Simulation summary

the tetragonal VPd7 (100) surface (I4/mmm, No. 139) (7.7 Å thick film) was studied in HSE, where its near-Fermi-level density of states (DOS, window half-width ≈ 0.2 eV) equals 0.455 states/eV per atom. Substitutional nitrogen on the oxygen site (N_O) (6-fold site) in tetragonal Rb2LaNb2O7Cl (P4/mmm, No. 123) (7.14% N doping) was studied in HSE (remark: doubtful: the cell's symmetry or starting geometry may have kept it from a lower structure), where its calculated electronic gap between occupied and empty levels equals 0.000 eV. rhombohedral HfZrCu6 (R-3, No. 148) was studied in MACE-MPA-0 (machine-learned potential), where its polycrystalline shear modulus in the Voigt-Reuss-Hill approximation equals 35.55 GPa, its polycrystalline Young's modulus (Hill) equals 97.86 GPa, its elastic modulus C11 equals 185.0 GPa, its elastic modulus C12 equals 106.8 GPa, its elastic modulus C13 equals 83.57 GPa and its elastic modulus C33 equals 278.5 GPa. Within r2SCAN+D3(BJ), a nanosheet of monoclinic TaMo3S4Se4 (Pm, No. 6) (2-layer) is found to have an energy of cleavage of 0.5 J/m2.